{"formula": "C20H20S2", "sg": "No. 2", "case": "at a pressure of 2 GPa", "xc": "rVV10", "remark": "without LO-TO splitting", "ω_max(Γ) [cm-1]": 3138}
{"formula": "Hg2Cd6S7Se", "sg": "No. 156", "case": "cell parameters taken from Pb2Cd6S7Se", "xc": "LDA", "theoretical band gap [eV]": 0.0}
{"formula": "Cr2TaNbC4", "sg": "No. 74", "case": "Imma ordered phase, 62% dissimilar pairs", "xc": "LDA", "remark": "not the ground state; doubtful: it includes the strain energy of another functional's geometry", "E_form [eV/atom]": -0.1}
{"formula": "TiSn2O6", "sg": "P-31m", "case": "on the lattice of ZrSn2O6", "xc": "PBEsol", "bulk modulus B [GPa]": 140}
{"formula": "ZnMnF6", "sg": "No. 149", "xc": "PBEsol", "effective mass of electrons [m₀]": 1.94}
{"formula": "CaVCrB6", "sg": "No. 44", "xc": "HSE06", "theoretical band gap [eV]": 0.0}
{"formula": "Sr2PdAl", "sg": "No. 160", "xc": "r²SCAN", "atomic volume [A^3/atom]": 35}
{"formula": "ZrCo6P4", "sg": "P-6m2", "xc": "PBEsol", "density of states within about 0.4 eV of the Fermi energy [states/eV per atom]": 0.670}
{"formula": "Mg2Cd2HgTe5", "sg": "Cm", "case": "+2% biaxial strain in the (001) plane, other dimensions held", "xc": "r²SCAN", "effective mass of electrons [m₀]": 0.12}
{"formula": "Nb5Ir7", "sg": "Pmm2", "case": "-1.2% uniaxial strain along [010]", "xc": "PBEsol", "density of states within about 0.4 eV of the Fermi energy [states/eV per atom]": 0.802, "strain energy [meV/atom]": 2.830, "uniaxial stress σ (positive in tension) [GPa]": -5.026}
{"formula": "La3TiO4Cl5", "sg": "Pnma", "case": "-1% biaxial strain in the (100) plane", "xc": "PBEsol", "atomic volume [A^3/atom]": 19}
{"formula": "CS2", "sg": "Pbcn", "case": "at 0.5 GPa", "xc": "HSE06+BSE", "lowest direct exciton binding energy [eV]": 2.333}
{"formula": "PtRuNiSi3", "sg": "Pm", "xc": "r²SCAN", "density of states within about 0.4 eV of the Fermi energy [states/eV per atom]": 0.272}
{"formula": "SrTe3", "sg": "P-421m", "xc": "AM05", "polycrystalline Poisson's ratio ν (Hill average)": 0.161, "polycrystalline longitudinal sound velocity [km/s]": 3.122, "polycrystalline transverse sound velocity [km/s]": 1.984, "Debye temperature from elastic constants [K]": 205.9}
{"formula": "zinc blende CdS", "case": "uniaxial [110] strain of +1%", "xc": "Stillinger-Weber (force field)", "strain energy [meV/atom]": 0.799, "uniaxial stress σ (positive in tension) [GPa]": 1.027}
{"formula": "tetradymite-type Bi2Se2Te", "case": "uniaxial strain ∥ [0001]: +3.6%, transverse dimensions constant", "xc": "rVV10", "mh* (harmonic average over directions) [m₀]": 0.278, "strain energy [meV/atom]": 5.027, "uniaxial stress σ (positive in tension) [GPa]": 1.277}
{"formula": "ZnTlN3O6", "sg": "No. 146", "xc": "SevenNet-l3i5 (machine-learned potential)", "bulk modulus B [GPa]": 28}
{"formula": "Ba4Ag8SnBiAs6", "sg": "I-42m", "xc": "PBEsol", "atomic volume [A^3/atom]": 24}
{"formula": "Ir3Pt2Ni", "sg": "No. 12", "xc": "r2SCAN+rVV10", "density of states within about 0.2 eV of the Fermi energy [states/eV per atom]": 1.244}
{"formula": "Li2MoF6", "sg": "No. 149", "xc": "MS-B86bl", "net spin moment [Bohr magnetons per atom]": 0.2}
{"formula": "Cs5AuO2Te", "sg": "No. 123", "xc": "HSE06", "E_form [eV/atom]": -1.1}
{"formula": "CuCl2", "case": "sheet, -1.2% uniaxial strain in its plane, at right angles to a shortest lattice vector", "xc": "r²SCAN", "remark": "doubtful", "largest atomic spin magnetic moment [μB]": 0.552}
{"formula": "Mn13Co2", "sg": "No. 12", "case": "at a pressure of 5 GPa", "xc": "PBEsol", "remark": "doubtful", "density of states within about 0.4 eV of the Fermi energy [states/eV per atom]": 1.343, "spin polarisation in the vicinity of the Fermi level [%]": 8.25, "largest atomic spin magnetic moment [μB]": 1.144}
{"formula": "K2Sc2Bi2S", "sg": "No. 139", "xc": "LDA", "remark": "doubtful: it includes the strain energy of another functional's geometry", "E_form [eV/atom]": -1.1}